Relaxed structures from a DFT study of interstitial O near the interface of Al2O3 on GaN(0001)

They can include metastable forms and reference structures, such as a clean host or a free molecule. Learned potentials proposed many of the starting structures, and made any amorphous part.

A periodic cell (Al52Ga75H4N75O80, charge +1, net moment 1 μB), relaxed in r2SCAN:
286
Lattice="11.4785 0 0 -0.4415 11.47 0 -0.3313 -0.3754 23.6772" pbc="T T T"
N 7.856 5.508 0.035
N 0.793 10.099 0.043
N 8.735 2.472 0.109
N 2.525 4.018 0.061
N 10.948 4.795 0.126
N 6.537 0.186 0.217
N 0.331 1.704 0.181
N 4.747 6.273 0.177
N 1.681 7.076 0.245
N 6.963 8.562 0.15
N 3.908 9.373 0.191
N 10.042 7.845 0.29
N 9.153 10.904 0.283
Ga 5.159 1.498 0.659
Ga 2.155 2.213 0.683
Ga 7.348 3.754 0.67
Ga 4.306 4.478 0.746
Ga 2.547 10.638 0.738
Ga 8.293 0.748 0.839
Ga 10.469 3.024 0.765
Ga 1.224 5.256 0.784
Ga 9.57 6.017 0.796
Ga 6.552 6.762 0.774
Ga 3.478 7.583 0.813
Ga 0.339 8.368 0.828
Ga 5.672 9.844 0.814
Ga 10.964 11.356 0.788
Ga 8.681 9.098 0.877
N 5.186 1.479 2.645
N 2.106 2.243 2.653
N 10.492 3.011 2.713
N 7.387 3.767 2.668
N 4.301 4.522 2.709
N 1.221 5.298 2.728
N 9.602 6.047 2.744
N 6.523 6.817 2.731
N 3.432 7.589 2.747
N 5.649 9.887 2.748
N 2.54 10.654 2.702
N 10.948 11.41 2.731
N 8.278 0.727 2.765
N 0.349 8.361 2.762
N 8.716 9.12 2.798
Ga 6.498 0.218 3.348
Ga 3.431 0.981 3.304
Ga 0.349 1.741 3.329
Ga 8.715 2.523 3.35
Ga 5.634 3.251 3.321
Ga 2.541 4.018 3.346
Ga 3.874 9.382 3.346
Ga 10.937 4.791 3.371
Ga 7.833 5.534 3.358
Ga 4.757 6.305 3.354
Ga 1.67 7.074 3.377
Ga 10.05 7.833 3.37
Ga 6.948 8.599 3.394
Ga 0.791 10.146 3.378
Ga 9.166 10.917 3.37
N 6.5 0.227 5.298
N 3.426 1.006 5.258
N 0.339 1.763 5.287
N 8.723 2.526 5.306
N 5.635 3.279 5.284
N 2.53 4.049 5.309
N 10.935 4.815 5.328
N 7.838 5.569 5.314
N 4.748 6.341 5.314
N 1.658 7.09 5.327
N 10.05 7.852 5.319
N 6.954 8.63 5.337
N 3.876 9.389 5.295
N 0.78 10.158 5.331
N 9.159 10.927 5.319
Ga 11.364 -0.014 5.91
Ga 8.265 0.739 5.923
Ga 5.183 1.504 5.927
Ga 2.105 2.263 5.928
Ga 10.488 3.033 5.936
Ga 7.393 3.793 5.943
Ga 4.307 4.553 5.918
Ga 3.418 7.616 5.947
Ga 0.33 8.356 5.942
Ga 8.732 9.129 5.942
Ga 5.632 9.916 5.947
Ga 2.576 10.692 5.881
Ga 1.213 5.321 5.985
Ga 9.598 6.079 5.963
Ga 6.517 6.845 5.952
N 2.594 10.716 7.813
N -0.114 0.002 7.87
N 8.26 0.744 7.877
N 5.173 1.522 7.878
N 2.104 2.283 7.89
N 10.487 3.05 7.895
N 7.397 3.808 7.898
N 4.305 4.579 7.867
N 9.591 6.101 7.923
N 6.519 6.877 7.906
N 3.393 7.639 7.909
N 0.326 8.384 7.906
N 8.747 9.129 7.892
N 5.631 9.94 7.903
N 1.198 5.351 7.972
Ga 0.826 10.19 8.303
Ga 6.492 0.266 8.545
Ga 3.422 1.005 8.532
Ga 0.338 1.792 8.497
Ga 8.72 2.519 8.511
Ga 5.621 3.299 8.501
Ga 2.558 4.067 8.523
Ga 4.742 6.368 8.489
Ga 6.97 8.676 8.522
Ga 3.859 9.427 8.515
Ga 9.139 10.927 8.466
Ga 10.885 4.83 8.574
Ga 7.826 5.592 8.556
Ga 1.639 7.155 8.609
Ga 10.057 7.865 8.596
O 0.975 10.372 10.144
N 5.611 3.314 10.44
N 4.736 6.399 10.418
N 9.172 10.928 10.404
N 6.467 0.314 10.51
N 3.404 1.022 10.498
N 0.338 1.788 10.487
N 8.727 2.514 10.453
N 2.579 4.081 10.487
N 7.782 5.588 10.53
N 6.98 8.735 10.466
N 3.827 9.445 10.468
N 10.851 4.824 10.561
N 1.615 7.176 10.637
N 10.041 7.816 10.563
Ga -0.073 -0.034 10.814
Ga 1.194 5.304 11.029
Ga 8.276 0.731 11.135
Ga 2.113 2.302 11.124
Ga 10.45 3.01 11.123
Ga 7.375 3.767 11.053
Ga 4.363 4.628 11.067
Ga 6.477 6.935 11.056
Ga 3.447 7.668 11.115
Ga 8.767 9.18 11.147
Ga 5.616 9.983 11.074
Ga 5.128 1.59 11.172
Ga 2.572 10.726 11.156
Ga 9.495 6.069 11.287
Ga 0.203 8.244 11.503
N -0.108 10.146 12.153
H 8.39 0.609 12.665
O 6.528 7.403 12.836
O 7.306 3.313 12.862
O 4.789 4.78 12.918
O 1.102 4.98 12.851
O 3.853 7.53 12.913
O 5.288 10.027 12.889
O 4.683 1.952 12.984
O 1.836 2.4 12.958
O 9.067 8.931 12.989
O 10.403 2.971 13.064
O 2.481 10.784 13.065
O 9.009 6.133 13.17
O 0.172 7.712 13.358
O -0.256 10.421 13.433
Al 8.077 7.65 13.661
Al 5.613 3.3 13.762
Al 0.547 3.501 13.775
Al 5.264 8.415 13.827
Al 8.732 2.859 13.89
Al 4.06 6.073 13.908
Al 0.875 6.261 14.031
Al 4.114 10.924 13.969
Al 2.958 2.305 14.364
Al 10.55 8.948 14.37
Al 1.25 11.001 14.549
O 8.696 1.272 14.754
O 2.485 6.107 14.781
O -0.263 5.154 14.896
Al 9.349 5.704 14.948
O 6.96 8.606 14.88
O 5.575 0.459 15.012
O 4.157 3.531 14.993
O 4.216 9.435 14.992
O 5.077 6.865 15.082
O 3.136 0.627 15.162
O 6.687 2.937 15.214
O 8.962 3.994 15.174
O 9.643 7.569 15.211
O 0.474 0.654 15.253
O 1.451 3.01 15.278
O 9.472 10.184 15.345
Al 10.182 0.455 15.433
O 0.792 9.471 15.396
Al 7.063 1.144 15.596
O 7.533 5.924 15.683
Al 7.948 9.605 15.996
Al 6.495 7.296 16.154
Al 7.457 4.193 16.291
Al 4.56 0.815 16.526
Al 2.512 6.461 16.509
Al 0.7 1.992 16.637
O 7.257 11.072 16.58
Al 4.329 3.901 16.722
Al -0.105 5.134 16.693
Al 4.102 9.156 16.691
O 10.371 1.545 16.799
O 0.781 6.652 16.796
O 2.706 8.137 16.94
O 9.757 5.793 17.008
Al 0.987 8.798 16.997
O 7.933 8.242 17.133
O 6.184 1.439 17.216
Al 9.562 7.564 17.151
O 3.82 2.307 17.286
O 5.907 4.485 17.353
O 3.197 5.135 17.424
O 5.356 8.057 17.375
O 0.193 3.621 17.501
O 10.741 8.831 17.511
O 4.009 10.743 17.491
O 8.502 3.796 17.776
Al 9.523 2.423 18.03
Al 7.145 0.343 18.099
O 1.538 1.361 18.125
O 1.552 9.756 18.506
Al 9.057 5.31 18.737
O 8.513 1.144 18.752
Al 3.306 2.28 18.983
O 9.654 7.154 19.058
Al 5.079 7.663 19.083
Al 1.566 -0.076 19.19
Al 5.883 4.613 19.187
Al 10.297 9.323 19.167
O 5.923 10.777 19.277
O -0.609 11.025 19.312
Al 0.337 3.457 19.381
O 2.161 3.637 19.411
Al 2.932 5.291 19.39
O 4.644 5.992 19.395
O 1.653 6.608 19.443
O 8.699 10.113 19.373
Al 4.112 10.628 19.403
O 10.571 2.2 19.463
O 10.721 4.932 19.451
O 3.763 8.794 19.482
O 3.404 0.564 19.608
Al 9.886 0.5 19.697
O 4.813 3.246 19.664
O 7.52 5.175 19.709
Al 1.956 8.405 19.701
Al -0.216 6.64 19.857
Al 7.132 9.662 19.875
O 6.51 8.074 19.95
O 0.105 8.463 20.12
O 1.594 -0.314 21.137
O 6.729 2.07 21.339
O 0.525 3.6 21.316
O 3.044 5.141 21.304
O 3.989 10.615 21.349
O 9.333 0.638 21.416
O 3.41 2.27 21.548
O 5.795 4.763 21.534
O 2.041 8.617 21.505
Al 5.239 2.93 21.557
O 8.956 3.85 21.575
O 10.772 6.295 21.579
O 7.247 9.751 21.641
Al 3.165 0.445 21.685
Al 7.591 5.126 21.656
O 8.02 6.911 21.728
O 4.836 7.627 21.749
O 10.024 9.267 21.742
Al 2.235 3.633 21.842
Al 0.481 9.58 21.787
Al 8.34 2.133 21.903
Al 10.602 4.499 21.927
Al 6.634 8.061 21.896
Al 4.477 5.888 21.999
Al 3.674 8.991 22.017
Al 9.623 7.524 22.143
Al 8.763 10.482 22.145
H -0.027 1.312 22.837
H 6.24 -0.218 22.873
H 1.352 6.733 22.902
N 5.257 2.877 23.642
N 3.088 0.521 23.651

A periodic cell (Al52Ga75H4N75O80, charge -1, net moment 1 μB), relaxed in r2SCAN:
286
Lattice="11.4785 0 0 -0.4415 11.47 0 -0.3313 -0.3754 23.6772" pbc="T T T"
N 7.857 5.498 0.026
N 0.792 10.086 0.016
N 8.736 2.455 0.091
N 2.534 4.003 0.078
N 10.947 4.791 0.071
N 4.753 6.261 0.15
N 6.959 8.547 0.134
N 6.54 0.172 0.209
N 0.335 1.689 0.163
N 1.687 7.061 0.229
N 3.909 9.364 0.179
N 10.04 7.834 0.286
N 9.149 10.882 0.282
Ga 5.163 1.485 0.657
Ga 2.158 2.192 0.68
Ga 10.473 3.021 0.732
Ga 7.356 3.738 0.66
Ga 4.315 4.469 0.746
Ga 2.545 10.626 0.725
Ga 8.297 0.737 0.835
Ga 1.212 5.238 0.766
Ga 9.577 5.995 0.775
Ga 6.555 6.746 0.764
Ga 3.485 7.566 0.792
Ga 0.343 8.354 0.812
Ga 5.675 9.83 0.81
Ga 10.964 11.34 0.774
Ga 8.676 9.078 0.872
N 5.191 1.451 2.643
N 2.113 2.21 2.645
N 10.498 2.983 2.689
N 7.394 3.734 2.661
N 4.31 4.495 2.706
N 1.224 5.259 2.708
N 9.608 6.01 2.724
N 6.53 6.792 2.724
N 3.446 7.562 2.724
N 0.354 8.332 2.747
N 5.655 9.863 2.744
N 2.545 10.629 2.688
N 10.95 11.384 2.717
N 8.281 0.702 2.76
N 8.713 9.095 2.786
Ga 3.437 0.952 3.309
Ga 0.353 1.716 3.321
Ga 5.642 3.221 3.326
Ga 2.547 3.983 3.343
Ga 7.841 5.501 3.349
Ga 1.685 7.034 3.346
Ga 10.044 7.799 3.343
Ga 3.877 9.354 3.338
Ga 6.505 0.192 3.359
Ga 8.728 2.493 3.355
Ga 10.942 4.755 3.368
Ga 4.764 6.277 3.353
Ga 6.953 8.573 3.4
Ga 0.796 10.121 3.366
Ga 9.168 10.889 3.364
N 6.512 0.189 5.313
N 3.435 0.968 5.263
N 0.351 1.725 5.277
N 8.742 2.476 5.317
N 5.645 3.234 5.29
N 2.543 3.991 5.307
N 10.945 4.762 5.326
N 7.846 5.521 5.304
N 4.759 6.299 5.309
N 1.687 7.024 5.281
N 10.032 7.802 5.28
N 6.967 8.595 5.344
N 3.883 9.35 5.286
N 0.785 10.118 5.319
N 9.165 10.886 5.31
Ga 11.361 -0.042 5.899
Ga 5.189 1.462 5.946
Ga 7.408 3.745 5.947
Ga 4.314 4.509 5.924
Ga 6.53 6.802 5.946
Ga 3.426 7.575 5.945
Ga 0.332 8.273 5.851
Ga 2.588 10.653 5.88
Ga 8.283 0.689 5.956
Ga 2.106 2.212 5.957
Ga 10.509 2.981 5.968
Ga 1.229 5.267 5.983
Ga 9.608 6.03 5.956
Ga 8.75 9.096 5.959
Ga 5.635 9.874 5.959
N 0.326 8.252 7.756
N 2.583 10.672 7.82
N -0.11 -0.035 7.858
N 8.291 0.674 7.918
N 5.176 1.467 7.906
N 2.098 2.212 7.932
N 10.519 2.968 7.936
N 7.414 3.75 7.902
N 4.313 4.527 7.877
N 9.608 6.035 7.911
N 6.538 6.828 7.893
N 3.409 7.596 7.906
N 8.778 9.104 7.918
N 5.625 9.889 7.915
N 1.222 5.277 7.961
Ga 0.779 10.104 8.134
Ga 8.739 2.461 8.532
Ga 5.636 3.252 8.505
Ga 2.568 3.995 8.544
Ga 7.847 5.543 8.548
Ga 4.76 6.325 8.487
Ga 6.987 8.629 8.509
Ga 3.839 9.385 8.546
Ga 6.51 0.209 8.556
Ga 3.418 0.941 8.575
Ga 0.349 1.686 8.619
Ga 10.91 4.767 8.578
Ga 1.648 7.098 8.588
Ga 10.099 7.807 8.572
Ga 9.207 10.89 8.572
O 0.857 9.462 9.817
N 5.638 3.268 10.45
N 4.786 6.344 10.415
N 7.012 8.679 10.446
N 6.483 0.256 10.528
N 8.742 2.455 10.476
N 2.614 3.967 10.522
N 7.816 5.54 10.513
N 10.083 7.749 10.55
N 3.853 9.395 10.503
N 9.248 10.9 10.531
N 3.399 0.934 10.566
N 0.342 1.643 10.642
N 10.878 4.753 10.565
N 1.695 6.999 10.602
Ga 7.411 3.732 11.04
Ga 1.23 5.196 11.03
Ga 5.146 1.543 11.143
Ga 10.471 2.948 11.14
Ga 4.384 4.586 11.073
Ga 6.525 6.882 11.066
Ga 3.478 7.594 11.101
Ga 8.803 9.116 11.092
Ga 5.65 9.912 11.065
Ga 8.289 0.676 11.173
Ga 2.102 2.224 11.208
N 0.835 10.032 11.154
Ga 9.527 6.023 11.286
Ga 2.632 10.647 11.342
Ga -0.116 -0.13 11.435
Ga 0.323 8.149 11.37
H 8.316 0.621 12.709
O 6.624 7.398 12.83
O 7.358 3.387 12.88
O 4.81 4.825 12.921
O 1.15 4.998 12.871
O 3.886 7.505 12.908
O 9.113 9.009 12.934
O 5.378 9.937 12.897
O 4.751 2.082 12.971
O 1.889 2.43 13.137
O 10.421 2.984 13.079
O 9.005 6.15 13.135
O 2.655 10.951 13.209
O 0.228 7.878 13.28
O -0.29 10.854 13.257
Al 8.182 7.706 13.672
Al 5.712 3.436 13.761
Al 0.535 3.554 13.818
Al 5.345 8.31 13.823
Al 8.77 2.896 13.905
Al 4.006 6.066 13.945
Al 0.842 6.372 13.956
Al 4.251 10.757 13.999
Al 3.346 2.202 14.138
Al 10.59 9.255 14.119
Al 1.598 -0.204 14.409
O 8.673 1.315 14.756
O -0.38 5.4 14.761
O 2.424 6.197 14.802
Al 9.327 5.752 14.93
O 6.985 8.6 14.88
O 5.517 0.482 14.977
O 4.158 3.589 14.991
O 4.288 9.333 15.022
O 5.122 6.816 15.051
O 9.587 7.653 15.127
O 6.694 2.968 15.229
O 9.022 4.001 15.21
O 3.045 0.846 15.27
O 0.432 0.888 15.25
O 0.768 9.732 15.293
O 9.47 10.243 15.286
Al 10.166 0.503 15.399
Al 7.034 1.148 15.586
O 0.878 3.423 15.559
O 7.529 5.899 15.671
Al 7.99 9.599 15.988
Al 6.519 7.284 16.147
Al 7.497 4.194 16.331
Al 4.478 0.845 16.524
Al -0.116 4.802 16.475
Al 2.361 6.413 16.566
O 7.236 11.06 16.552
Al 0.549 2.002 16.713
Al 4.35 3.934 16.731
Al 4.038 9.092 16.709
O 10.282 1.351 16.924
O 2.522 8.162 16.881
Al 0.997 9.175 16.927
O 9.747 5.755 16.973
O 0.743 6.206 17.018
Al 9.645 7.536 17.04
O 7.981 8.226 17.125
O 6.142 1.413 17.188
O 3.823 2.362 17.325
O 5.931 4.493 17.374
O 3.277 5.191 17.44
O 5.317 8.001 17.359
O 10.811 8.834 17.438
O 3.953 10.727 17.44
O -0.217 3.476 17.695
O 8.48 3.768 17.818
Al 7.15 0.356 18.076
Al 9.596 2.45 18.098
O 1.483 1.407 18.161
O 1.577 9.882 18.502
Al 9.083 5.318 18.696
O 8.472 1.172 18.797
Al 3.293 2.326 19.002
O 9.726 7.195 19.009
Al 5.073 7.649 19.08
Al 10.264 9.258 19.114
Al 1.509 -0.012 19.236
Al 5.9 4.624 19.199
O 5.893 10.772 19.231
O 8.671 10.086 19.328
O -0.642 10.978 19.309
O 2.108 3.672 19.357
Al 2.927 5.299 19.379
O 4.651 5.993 19.449
O 3.748 8.798 19.397
Al 4.078 10.643 19.35
Al 0.279 3.419 19.471
O 1.691 6.635 19.488
O 3.397 0.599 19.601
O 10.543 2.128 19.625
O 10.651 4.912 19.631
Al 9.84 0.45 19.692
O 4.804 3.271 19.684
O 7.536 5.211 19.7
Al 1.947 8.436 19.654
Al -0.175 6.643 19.822
O 6.503 8.074 19.934
Al 7.103 9.671 19.855
O 0.126 8.495 20.077
O 1.572 -0.274 21.139
O 6.716 2.056 21.336
O 3.045 5.119 21.305
O 3.979 10.61 21.31
O 9.287 0.589 21.42
O 0.545 3.585 21.351
O 3.399 2.277 21.539
O 5.811 4.761 21.529
O 2.046 8.659 21.466
Al 5.24 2.933 21.555
O 8.936 3.844 21.579
Al 7.601 5.125 21.642
O 10.829 6.359 21.586
O 7.228 9.744 21.624
Al 3.168 0.451 21.667
O 8.032 6.914 21.718
O 4.826 7.637 21.727
O 10.017 9.26 21.723
Al 10.594 4.535 21.836
Al 0.47 9.587 21.75
Al 8.338 2.115 21.878
Al 2.24 3.632 21.878
Al 6.633 8.053 21.879
Al 4.481 5.886 21.965
Al 3.669 9 22.01
Al 9.635 7.526 22.139
Al 8.746 10.456 22.149
H -0.014 1.296 22.818
H 6.246 -0.228 22.865
H 1.341 6.713 22.886
N 3.096 0.508 23.634
N 5.258 2.866 23.635

A periodic cell (Al52Ga75H4N75O80, charge +1, net moment 1 μB), relaxed in r2SCAN:
286
Lattice="11.4785 0 0 -0.4415 11.47 0 -0.3313 -0.3754 23.6772" pbc="T T T"
N 7.859 5.498 0.033
N 0.792 10.087 0.032
N 8.739 2.462 0.103
N 2.524 4.006 0.077
N 10.951 4.786 0.127
N 6.959 8.556 0.147
N 6.534 0.177 0.22
N 0.335 1.692 0.183
N 4.744 6.264 0.161
N 1.681 7.063 0.248
N 3.901 9.365 0.184
N 10.043 7.834 0.291
N 9.152 10.892 0.281
Ga 5.155 1.487 0.668
Ga 2.155 2.196 0.698
Ga 7.352 3.739 0.666
Ga 4.309 4.47 0.747
Ga 2.542 10.629 0.737
Ga 8.294 0.738 0.836
Ga 10.471 3.008 0.764
Ga 1.223 5.244 0.795
Ga 9.572 6.005 0.799
Ga 6.551 6.75 0.76
Ga 3.48 7.574 0.811
Ga 0.34 8.359 0.828
Ga 5.664 9.834 0.813
Ga 10.966 11.341 0.784
Ga 8.68 9.086 0.878
N 5.178 1.451 2.659
N 2.107 2.208 2.671
N 10.498 2.975 2.716
N 7.39 3.735 2.666
N 4.303 4.495 2.711
N 1.226 5.267 2.737
N 6.523 6.789 2.718
N 3.435 7.567 2.75
N 5.637 9.866 2.749
N 2.535 10.629 2.704
N 10.953 11.383 2.727
N 8.278 0.705 2.763
N 9.609 6.019 2.75
N 0.352 8.335 2.767
N 8.716 9.098 2.803
Ga 3.427 0.943 3.333
Ga 5.637 3.223 3.326
Ga 7.833 5.504 3.346
Ga 6.501 0.194 3.353
Ga 0.349 1.703 3.35
Ga 8.72 2.494 3.361
Ga 2.546 3.981 3.355
Ga 10.942 4.751 3.373
Ga 4.76 6.277 3.352
Ga 1.673 7.044 3.38
Ga 10.053 7.808 3.375
Ga 6.939 8.572 3.376
Ga 3.862 9.362 3.359
Ga 0.79 10.121 3.386
Ga 9.173 10.903 3.365
N 6.508 0.192 5.306
N 3.416 0.943 5.301
N 0.342 1.696 5.316
N 8.732 2.485 5.321
N 5.641 3.233 5.291
N 2.536 3.988 5.319
N 10.947 4.747 5.329
N 7.841 5.524 5.298
N 4.758 6.295 5.311
N 1.666 7.039 5.331
N 10.051 7.819 5.336
N 6.934 8.592 5.313
N 3.85 9.361 5.317
N 0.774 10.115 5.34
N 9.175 10.914 5.311
Ga 8.275 0.699 5.946
Ga 5.18 1.459 5.934
Ga 4.311 4.505 5.919
Ga 9.607 6.012 5.93
Ga 6.532 6.803 5.942
Ga 3.431 7.568 5.944
Ga 0.353 8.319 5.942
Ga 8.704 9.129 5.889
Ga 5.619 9.881 5.938
Ga 11.374 -0.078 5.969
Ga 2.097 2.209 5.965
Ga 10.502 2.966 5.97
Ga 7.401 3.752 5.95
Ga 1.222 5.262 5.985
Ga 2.537 10.638 5.956
N 8.687 9.169 7.813
N 8.273 0.693 7.904
N 5.159 1.467 7.885
N 2.085 2.207 7.935
N 10.514 2.948 7.936
N 7.414 3.766 7.907
N 4.31 4.519 7.867
N 9.624 6.016 7.88
N 6.558 6.825 7.895
N 3.427 7.573 7.901
N 0.358 8.306 7.917
N 5.601 9.901 7.888
N 2.511 10.635 7.93
N -0.093 -0.102 7.955
N 1.218 5.266 7.969
Ga 9.992 7.86 8.345
Ga 6.492 0.218 8.535
Ga 8.726 2.468 8.533
Ga 5.635 3.248 8.494
Ga 2.573 3.986 8.542
Ga 4.785 6.302 8.477
Ga 6.954 8.642 8.493
Ga 3.851 9.364 8.518
Ga 0.766 10.071 8.513
Ga 3.414 0.946 8.563
Ga 0.342 1.669 8.615
Ga 10.907 4.746 8.58
Ga 7.876 5.555 8.573
Ga 1.681 7.054 8.583
Ga 9.158 10.895 8.563
N 9.7 8.081 10.159
N 5.628 3.259 10.423
N 4.846 6.309 10.401
N 6.879 8.724 10.43
N 6.448 0.276 10.487
N 3.379 0.929 10.525
N 8.727 2.469 10.475
N 2.616 3.971 10.509
N 7.867 5.533 10.55
N 3.802 9.379 10.467
N 9.172 10.972 10.527
N 0.361 1.568 10.625
N 10.921 4.635 10.553
N 1.804 7.01 10.582
O 0.816 9.978 10.595
Ga 1.24 5.196 11.029
N 10.452 7.397 11.031
Ga 10.481 2.853 11.141
Ga 7.377 3.726 11.051
Ga 4.391 4.565 11.071
Ga 6.568 6.889 11.057
Ga 3.584 7.568 11.081
Ga 8.589 9.259 11.118
Ga 5.566 9.966 11.054
Ga 8.219 0.729 11.182
Ga 5.129 1.545 11.166
Ga 2.117 2.219 11.203
Ga 2.596 10.651 11.215
Ga -0.582 11.277 11.329
Ga 9.562 5.769 11.456
Ga 0.607 8.175 11.509
H 8.234 0.599 12.711
O 6.62 7.406 12.819
O 4.752 1.943 12.943
O 7.304 3.352 12.872
O 4.789 4.774 12.914
O 1.079 5.035 12.86
O 3.917 7.514 12.891
O 9.121 8.897 12.874
O 5.316 10.018 12.874
O 1.823 2.448 13.032
O -0.201 10.625 13.036
O 10.376 2.99 13.078
O 2.543 10.808 13.073
O 8.982 6.029 13.243
O 0.377 7.86 13.363
Al 8.173 7.641 13.673
Al 5.601 3.299 13.753
Al 0.495 3.57 13.808
Al 5.328 8.397 13.81
Al 8.705 2.902 13.906
Al 4.077 6.07 13.917
Al 4.15 10.9 13.96
Al 0.883 6.317 14.062
Al 10.588 9.169 14.118
Al 1.136 11.149 14.312
Al 2.863 2.39 14.497
O 8.644 1.313 14.736
O 2.504 6.138 14.784
O 6.993 8.618 14.848
O -0.288 5.161 14.856
O 5.531 0.478 15.013
O 4.136 3.574 14.999
Al 9.332 5.698 15.003
O 4.267 9.421 14.978
O 0.389 0.805 15.101
O 5.127 6.867 15.054
O 9.659 7.621 15.105
O 3.049 0.717 15.18
O 6.658 2.965 15.224
O 8.97 3.977 15.232
O 9.445 10.245 15.187
O 0.707 9.678 15.269
Al 10.132 0.506 15.362
O 1.389 3.123 15.354
Al 7.026 1.164 15.594
O 7.537 5.924 15.725
Al 7.973 9.641 15.942
Al 6.521 7.322 16.143
Al 7.446 4.193 16.325
Al 4.507 0.839 16.511
Al 2.466 6.494 16.519
Al 0.635 1.967 16.622
O 7.264 11.092 16.556
Al 4.336 3.944 16.732
Al -0.13 5.057 16.659
Al 4.086 9.162 16.671
O 10.335 1.439 16.831
O 0.765 6.52 16.8
O 2.604 8.221 16.842
Al 0.989 9.101 16.902
O 9.757 5.823 16.962
Al 9.627 7.61 17.045
O 7.981 8.279 17.085
O 6.155 1.437 17.21
O 3.808 2.35 17.285
O 5.911 4.494 17.383
O 3.227 5.197 17.428
O 5.336 8.051 17.355
O 10.776 8.899 17.443
O 0.016 3.544 17.513
O 3.979 10.755 17.463
O 8.512 3.816 17.796
Al 9.571 2.452 18.027
Al 7.153 0.364 18.084
O 1.507 1.356 18.082
O 1.562 9.846 18.483
Al 9.059 5.354 18.709
O 8.503 1.184 18.754
Al 3.318 2.317 18.986
O 9.694 7.216 19
Al 5.073 7.674 19.073
Al 10.272 9.308 19.126
Al 1.533 -0.026 19.202
Al 5.888 4.634 19.213
O 5.906 10.793 19.252
O -0.629 11.017 19.316
Al 0.313 3.466 19.395
O 2.136 3.66 19.355
O 10.718 4.963 19.433
Al 2.925 5.311 19.38
O 4.643 6.008 19.424
O 1.664 6.636 19.431
O 3.747 8.809 19.425
O 8.679 10.121 19.35
Al 4.091 10.651 19.369
O 10.573 2.191 19.502
O 3.392 0.601 19.601
Al 9.865 0.499 19.684
O 4.807 3.265 19.675
O 7.531 5.213 19.708
Al 1.943 8.44 19.654
Al -0.2 6.665 19.826
O 6.503 8.091 19.938
Al 7.113 9.685 19.867
O 0.112 8.495 20.082
O 1.58 -0.286 21.137
O 6.729 2.083 21.34
O 0.531 3.626 21.313
O 3.035 5.137 21.298
O 3.975 10.62 21.326
O 9.321 0.629 21.412
O 5.801 4.769 21.525
O 2.037 8.64 21.471
O 3.4 2.284 21.55
Al 5.238 2.935 21.562
O 8.962 3.858 21.574
O 10.776 6.313 21.558
O 7.238 9.759 21.636
Al 3.16 0.455 21.679
Al 7.6 5.132 21.65
O 8.019 6.921 21.726
O 4.828 7.641 21.738
O 10.022 9.262 21.736
Al 0.474 9.589 21.764
Al 8.345 2.133 21.892
Al 2.231 3.641 21.867
Al 10.603 4.516 21.927
Al 6.63 8.069 21.887
Al 4.473 5.895 21.977
Al 3.662 9 22.009
Al 9.625 7.526 22.143
Al 8.761 10.478 22.141
H -0.016 1.299 22.838
H 6.235 -0.224 22.876
H 1.348 6.716 22.905
N 5.257 2.867 23.645
N 3.088 0.513 23.651
